{"formula": "Li8Th3ZrTe12", "sg": "C2, monoclinic", "xc": "r2SCAN", "modulus of rigidity (G) [GPa]": 15, "Young modulus [GPa]": 38}
{"formula": "Mo4Al3B4", "sg": "Immm, orthorhombic", "xc": "r2SCAN", "modulus of rigidity (G) [GPa]": 138, "Young modulus [GPa]": 345}
{"formula": "Pd12Cu3Sb4", "sg": "I-43d", "xc": "r2SCAN", "modulus of rigidity (G) [GPa]": 23, "Young modulus [GPa]": 66}
{"formula": "AgMo3O10", "sg": "P2/c", "xc": "r2SCAN+U", "modulus of rigidity (G) [GPa]": 28, "Young modulus [GPa]": 71}
{"formula": "Zn2Mo3O8", "sg": "R-3m, rhombohedral", "xc": "r2SCAN", "modulus of rigidity (G) [GPa]": 58, "Young modulus [GPa]": 158}
{"formula": "La3Nb2N6", "sg": "I4/mmm", "xc": "r2SCAN", "modulus of rigidity (G) [GPa]": 83, "Young modulus [GPa]": 213}
{"formula": "MgMnMo2O8", "sg": "C2/m", "xc": "r2SCAN+U", "modulus of rigidity (G) [GPa]": 38, "Young modulus [GPa]": 95}
{"formula": "La11LuZn11GeSi12", "sg": "P-6m2", "xc": "r2SCAN", "modulus of rigidity (G) [GPa]": 63, "Young modulus [GPa]": 151}
{"formula": "InTaO3", "sg": "Fd-3m, cubic", "xc": "r2SCAN", "modulus of rigidity (G) [GPa]": 84, "Young modulus [GPa]": 210}
{"formula": "LiAg3Ta4O12", "sg": "R3, rhombohedral", "xc": "r2SCAN", "modulus of rigidity (G) [GPa]": 60, "Young modulus [GPa]": 159}
{"formula": "KTlTe2", "sg": "I4/mcm, tetragonal", "xc": "r2SCAN+rVV10", "modulus of rigidity (G) [GPa]": 13, "Young modulus [GPa]": 32}
{"formula": "TaPd2Pt", "sg": "I4/mmm, tetragonal", "xc": "r2SCAN", "modulus of rigidity (G) [GPa]": 98, "Young modulus [GPa]": 259}
{"formula": "Chevrel-phase ThMo6S8", "xc": "r2SCAN", "modulus of rigidity (G) [GPa]": 59, "Young modulus [GPa]": 150}
{"formula": "ScZr3C3Br2", "sg": "P2/m, monoclinic", "xc": "r2SCAN", "modulus of rigidity (G) [GPa]": 34, "Young modulus [GPa]": 85}
{"formula": "Mg8ZnN6", "sg": "P63/mcm", "xc": "r2SCAN", "modulus of rigidity (G) [GPa]": 79, "Young modulus [GPa]": 194}
{"formula": "HgMo2Te4", "sg": "P-6m2", "xc": "r2SCAN+rVV10", "modulus of rigidity (G) [GPa]": 20, "Young modulus [GPa]": 51}
{"formula": "Na3In2AlTe6", "sg": "I-42d, tetragonal", "xc": "r2SCAN+rVV10", "modulus of rigidity (G) [GPa]": 5, "Young modulus [GPa]": 15}
{"formula": "Y3ThCu8", "sg": "Pmm2, orthorhombic", "xc": "r2SCAN", "modulus of rigidity (G) [GPa]": 21, "Young modulus [GPa]": 57}
{"formula": "Ge2MoO6", "sg": "P2_1/c, monoclinic", "xc": "r2SCAN+U", "modulus of rigidity (G) [GPa]": 114, "Young modulus [GPa]": 295}
{"formula": "Ni10Cu2Zn4N3", "sg": "I4/mmm, tetragonal", "xc": "r2SCAN", "modulus of rigidity (G) [GPa]": 71, "Young modulus [GPa]": 190}
{"formula": "GeSi4As", "sg": "R-3m, rhombohedral", "xc": "r2SCAN+D4", "modulus of rigidity (G) [GPa]": 38, "Young modulus [GPa]": 92}
{"formula": "K2Zr4O3N3", "sg": "P-3m1, trigonal", "xc": "r2SCAN", "modulus of rigidity (G) [GPa]": 88, "Young modulus [GPa]": 218}
{"formula": "ScZr3Ru4Te4", "sg": "P-43m", "xc": "r2SCAN", "modulus of rigidity (G) [GPa]": 54, "Young modulus [GPa]": 144}
{"formula": "perovskite-type YRh3B", "sg": "Pm-3m", "xc": "r2SCAN", "modulus of rigidity (G) [GPa]": 93, "Young modulus [GPa]": 240}
{"formula": "Hf12Re3Os6Ag5", "sg": "Cmmm, orthorhombic", "xc": "r2SCAN", "modulus of rigidity (G) [GPa]": 90, "Young modulus [GPa]": 234}
{"formula": "CuBe2BS4", "sg": "Pmn21", "xc": "r2SCAN", "modulus of rigidity (G) [GPa]": 69, "Young modulus [GPa]": 171}
{"formula": "CsBa11La4Au24Zn8", "sg": "P6/mmm", "xc": "r2SCAN", "modulus of rigidity (G) [GPa]": 16, "Young modulus [GPa]": 43}
{"formula": "BiAsSe3", "sg": "P2_1/c, monoclinic", "xc": "r2SCAN+D4", "modulus of rigidity (G) [GPa]": 14, "Young modulus [GPa]": 34}
{"formula": "LuSiBO5", "sg": "P2_1/c, monoclinic", "xc": "r2SCAN", "modulus of rigidity (G) [GPa]": 91, "Young modulus [GPa]": 230}
{"formula": "CsCuS", "sg": "Pnma", "xc": "r2SCAN+rVV10", "modulus of rigidity (G) [GPa]": 13, "Young modulus [GPa]": 35}
{"formula": "NaZn4Ga", "sg": "P-6m2, hexagonal", "xc": "r2SCAN+rVV10", "modulus of rigidity (G) [GPa]": 31, "Young modulus [GPa]": 79}
{"formula": "RbGe4Nb16Te16", "sg": "C2/m, monoclinic", "xc": "r2SCAN+rVV10", "modulus of rigidity (G) [GPa]": 16, "Young modulus [GPa]": 40}